DFT results

crystal; system; functional; remark; result
W(110) (clean surface); "Cl atom (bonded to 3 W of the surface; one of 2 alike) of the adsorbed product of the step MoO2Cl* → MoO2* + Cl* (earlier: MoO2Cl2 dissociates at its bond to Cl), coverage 0.88 × 10¹⁴ cm⁻²"; RPBE ΔSCF on r²SCAN+rVV10 geometries; "not checked against measurements; the product may have lower forms"; BE(Cl 2p3/2) + Φ(adsorbate-free surface) − BE(Cl 2p3/2, Cl bonded to Mo in MoO₂Cl₂ gas) -2.08 eV
Ir(111) (clean surface); Cl atom (bonded to 3 Ir of the surface) of adsorbed atomic Cl, coverage 0.98 × 10¹⁴ cm⁻²; RPBE ΔSCF on r²SCAN+rVV10 geometries; not checked against measurements; BE(Cl 2p3/2) + Φ(adsorbate-free surface) − BE(Cl 2p3/2, Cl bonded to H in HCl gas) -3.12 eV
Mo(110) (clean surface); "Cl atom (bonded to 3 Mo of the surface; one of 3 alike) of reacted PCl3 (split into P (on Mo) and 3 × Cl (on Mo)), coverage 0.89 × 10¹⁴ cm⁻²"; r²SCAN ΔSCF on r²SCAN+rVV10 geometries; "not checked against measurements; other products may be lower"; "BE(Cl 2p3/2) + Φ(adsorbate-free surface) − BE(Cl 2p3/2, Cl bonded to P in PCl₃ gas) -2.45 eV; Cl 2p3/2 CLS in the initial-state approximation, relative to Cl bonded to P in gas-phase PCl₃, after addition of the adsorbate-free slab's work function 0.41 eV; final-state relaxation contribution to the Cl 2p3/2 chemical shift from chlorine bonded to phosphorus in the free PCl₃ molecule, vacuum-referenced by adding the adsorbate-free surface's work function -2.86 eV"
clean (110)-oriented RuAl surface; "Cl atom (bonded to Si, and to Ru of the surface; one of 2 alike) of intact adsorbed SiH2Cl2, coverage 1.00 × 10¹⁴ cm⁻²"; PBEsol ΔSCF on r²SCAN+rVV10 geometries; "not checked against measurements; at best metastable, as a reacted form is lower"; BE(Cl 2p3/2) + Φ(adsorbate-free surface) − BE(Cl 2p3/2, Cl bonded to Si in SiH₂Cl₂ gas) -1.12 eV